{"compound": "α-cristobalite SiO2(101) with 4.9 single silanols per nm²", "system": "band of the bend of OH bonded to Hf and Si (the lower in wavenumber of 2 such; one mode per cell) at the reacting site before the step Hf-O-H* + ZrCl4 → Hf-O-ZrCl3* + HCl (earlier: HfCl4 binds at O-H and loses Cl as HCl, then H2O replaces the grafted group's Cl with OH, releasing HCl (three times)), 1.6 nm² cell", "method": "r²SCAN+rVV10", "remark": "such values missed their lab check in r2SCAN+rVV10; less sure, as it couples to atoms that were held", "harmonic wavenumber [cm^-1]": 522}
{"compound": "bare α-Al2O3(0001)", "system": "band of the C-H stretch of CH3 bonded to N (the 2nd highest in wavenumber of 3 such; 2 modes per cell) at the reacting site after the step SiMe3(NMe2) → SiMe3* + NMe2*, 1.4 nm² cell", "method": "rev-vdW-DF2", "remark": "such values missed their lab check in r2SCAN+rVV10; the product may have lower forms", "harmonic vibrational frequency (intensity-weighted average) [cm^-1]": 2844}
{"compound": "gaseous VOCl2⁺", "system": "singlet, cation of: dichlorooxovanadium", "method": "ωB97X-D3(BJ)", "harmonic normal-mode frequency no. 1 of 6 counted from the lowest [cm^-1]": 130, "harmonic normal-mode frequency no. 2 of 6 counted from the lowest [cm^-1]": 221, "harmonic normal-mode frequency no. 3 of 6 counted from the lowest [cm^-1]": 284, "harmonic normal-mode frequency no. 4 of 6 counted from the lowest [cm^-1]": 522, "harmonic normal-mode frequency no. 5 of 6 counted from the lowest [cm^-1]": 603, "harmonic normal-mode frequency no. 6 of 6 counted from the lowest [cm^-1]": 1226}
{"compound": "gaseous InF2⁻", "system": "singlet, anion of: indium difluoride", "method": "ωB97X-D3(BJ)", "harmonic normal-mode frequency no. 1 of 3 counted from the lowest [cm^-1]": 157, "harmonic normal-mode frequency no. 2 of 3 counted from the lowest [cm^-1]": 410, "harmonic normal-mode frequency no. 3 of 3 counted from the lowest [cm^-1]": 429}
{"compound": "diamond cubic Si", "space_group": "Fd-3m", "system": "N on Si's site next to Sn on Si's site, charge +1, C3v symmetry, local vibrational mode: the only one, 2-fold degenerate", "method": "PBEsol at r²SCAN's lattice", "remark": "may depend on the cell's size and k-points", "harmonic wavenumber [cm^-1]": 520}
{"compound": "bare Ge(001)-2×1", "system": "band of the antisymmetric Si-H stretch of SiH2 bonded to Ge and Si (one mode per cell) at the reacting site after the step Si2H6(g) → Si2H5* + H* (at neighbouring atoms of two dimers in one row (bare Ge and bare Ge)), A_cell = 2.6 nm²", "method": "rev-vdW-DF2", "remark": "the product may have lower forms", "harmonic wavenumber [cm^-1]": 2135}
{"compound": "zincblende ZnS(110) surface with one H2S adsorbed per surface Zn atom and 1/3 of the molecules dissociated to SH + H", "system": "band of the torsion of SH2 bonded to Zn (2 modes per cell), A_cell = 1.2 nm²", "method": "rev-vdW-DF2", "harmonic vibrational frequency (intensity-weighted average) [cm^-1]": 334}
{"compound": "hydroxylated monoclinic HfO2(-111) slab carrying 2.3 bridging and 2.3 terminal OH groups per square nanometer", "system": "band of the bend of OH bonded to two Hf (the higher in wavenumber of 2 such; one mode per cell) at the reacting site before the step OH* + CF3COOH → O2CCF3* + H2O, A_cell = 1.3 nm²", "method": "rev-vdW-DF2", "remark": "such values missed their lab check in r2SCAN+rVV10", "harmonic wavenumber [cm^-1]": 1080}
{"compound": "(NH2 + H)/AlN(10-10) at full coverage (one NH2 atop each surface Al, one H atop each surface N)", "system": "band of the antisymmetric C-H stretch of CH3 bonded to Si (6 modes per cell) at the reacting site after the step N-H* + SiMe3(NMe2) → N-SiMe3* + HNMe2, A_cell = 0.9 nm²", "method": "r²SCAN+rVV10", "remark": "the product may have lower forms", "harmonic vibrational frequency (intensity-weighted average) [cm^-1]": 3088, "band position with Morse anharmonic correction [cm^-1]": 2960, "harmonic vibrational frequency upon H-to-D isotopic substitution [cm^-1]": 2283}
{"compound": "(OH + H)/GaAs(110) at full coverage (one OH atop each surface Ga, one H atop each surface As)", "system": "band of the Ga-O stretch of OH bonded to Ga (mixed with the motion of the slab's own bonds; 6 modes per cell), A_cell = 1.4 nm²", "method": "r²SCAN+rVV10", "harmonic vibrational frequency (intensity-weighted average) [cm^-1]": 632, "harmonic vibrational frequency upon H-to-D isotopic substitution [cm^-1]": 648}
{"compound": "β-Si3N4(10-10) with NH2 and NH coverages of 4.5 and 4.5 nm⁻²", "system": "band of the antisymmetric N-H stretch of hydrogen-bonded NH2 bonded to Si (6 modes per cell), A_cell = 1.3 nm²", "method": "r²SCAN+rVV10", "remark": "such values missed their lab check in r2SCAN+rVV10", "harmonic vibrational frequency (intensity-weighted average) [cm^-1]": 3532, "harmonic vibrational frequency upon H-to-D isotopic substitution [cm^-1]": 2597}
{"compound": "diamond(111), with one H on each top C atom", "system": "band of the bend of CH bonded to three C (2 modes per cell) at the reacting site before the step C-H* + HfCl4 → C-HfCl3* + HCl, 0.9 nm² cell", "method": "GGA-PBEsol", "harmonic vibrational frequency (intensity-weighted average) [cm^-1]": 1208}
{"compound": "gaseous CuF(OH)⁻", "system": "singlet, anion of: fluoro(hydroxo)copper", "method": "ωB97X-D3(BJ)", "harmonic normal-mode frequency no. 1 of 6 counted from the lowest [cm^-1]": 172, "harmonic normal-mode frequency no. 2 of 6 counted from the lowest [cm^-1]": 176, "harmonic normal-mode frequency no. 3 of 6 counted from the lowest [cm^-1]": 472, "harmonic normal-mode frequency no. 4 of 6 counted from the lowest [cm^-1]": 586, "harmonic normal-mode frequency no. 5 of 6 counted from the lowest [cm^-1]": 696, "harmonic normal-mode frequency no. 6 of 6 counted from the lowest [cm^-1]": 3867}
{"compound": "gaseous BaCl2⁺", "system": "doublet, cation of: barium dichloride", "method": "ωB97X-D3(BJ)", "harmonic normal-mode frequency no. 1 of 3 counted from the lowest [cm^-1]": 205, "harmonic normal-mode frequency no. 2 of 3 counted from the lowest [cm^-1]": 220, "harmonic normal-mode frequency no. 3 of 3 counted from the lowest [cm^-1]": 308}
{"compound": "wurtzite GaN", "space_group": "P63mc", "system": "interstitial H next to interstitial N, charge 0, C1 symmetry, local vibrational mode: the highest of 8, mainly a stretch of N-H", "method": "r²SCAN", "harmonic wavenumber [cm^-1]": 3268, "harmonic wavenumber with deuterium substituted for the hydrogen atom of the defect [cm^-1]": 2385, "harmonic wavenumber after ¹⁴N → ¹⁵N isotope substitution at an N site 1.02 Å from the defect H atom [cm^-1]": 3262}
{"compound": "hydroxylated bixbyite In2O3(111) surface with 3.4 bridging OH/nm²", "system": "band of the bend of OH bonded to three In (the higher in wavenumber of 2 such; 3 modes per cell) at the reacting site before the step O-H* + HfCl4 → O-HfCl3* + HCl, A_cell = 1.8 nm²", "method": "rev-vdW-DF2", "remark": "such values missed their lab check in r2SCAN+rVV10", "harmonic vibrational frequency (intensity-weighted average) [cm^-1]": 639}
{"compound": "gaseous SeO2F", "system": "name: fluorodioxoselenium", "method": "ωB97X-D3(BJ)", "harmonic normal-mode frequency no. 1 of 6 counted from the lowest [cm^-1]": 300, "harmonic normal-mode frequency no. 2 of 6 counted from the lowest [cm^-1]": 308, "harmonic normal-mode frequency no. 3 of 6 counted from the lowest [cm^-1]": 336, "harmonic normal-mode frequency no. 4 of 6 counted from the lowest [cm^-1]": 675, "harmonic normal-mode frequency no. 5 of 6 counted from the lowest [cm^-1]": 889, "harmonic normal-mode frequency no. 6 of 6 counted from the lowest [cm^-1]": 944}
{"compound": "HfSiO4", "space_group": "I41/amd", "system": "Al on Si's site next to interstitial H, charge 0, C1 symmetry, local vibrational mode: the 3rd highest of 4, a bend or wag of H across its bond to O, in a phonon gap", "method": "r²SCAN", "remark": "its lab check passed, but had no case like this", "harmonic wavenumber [cm^-1]": 775, "harmonic vibrational frequency with ¹⁸O substituted for ¹⁶O at an O site 0.98 Å from the defect H atom [cm^-1]": 770}
{"compound": "4H-SiC", "system": "silicon interstitial (Si_i), 4H polytype, charge 0, Cs symmetry, local vibrational mode: the 3rd highest of 4 found about its light atoms, mostly of atoms other than the defect's Si, in a phonon gap", "method": "RPBE at r²SCAN's lattice", "remark": "its lab check passed, but had no case like this; further local modes may be missing", "harmonic wavenumber [cm^-1]": 682}
{"compound": "gaseous Cl2O⁺", "system": "doublet, cation of: dichlorine monoxide", "method": "ωB97X-D3(BJ)", "harmonic normal-mode frequency no. 1 of 3 counted from the lowest [cm^-1]": 338, "harmonic normal-mode frequency no. 2 of 3 counted from the lowest [cm^-1]": 720, "harmonic normal-mode frequency no. 3 of 3 counted from the lowest [cm^-1]": 755}
{"compound": "gaseous ReBr2⁻", "system": "quintet, anion of: rhenium dibromide", "method": "ωB97X-D3(BJ)", "harmonic normal-mode frequency no. 1 of 4 counted from the lowest [cm^-1]": 60, "harmonic normal-mode frequency no. 2 of 4 counted from the lowest [cm^-1]": 61, "harmonic normal-mode frequency no. 3 of 4 counted from the lowest [cm^-1]": 209, "harmonic normal-mode frequency no. 4 of 4 counted from the lowest [cm^-1]": 250}
{"compound": "monoclinic InGaZnO4", "space_group": "P2/m, monoclinic", "system": "tungsten–oxygen complex (W_In–O_i), Ga and Zn ordered in rows, charge +3, C1 symmetry, local vibrational mode: the only one found about its light atoms, mainly a stretch of O-O", "method": "HSE06 at r²SCAN's lattice", "remark": "its lab check passed, but had no case like this; further local modes may be missing", "harmonic wavenumber [cm^-1]": 1079}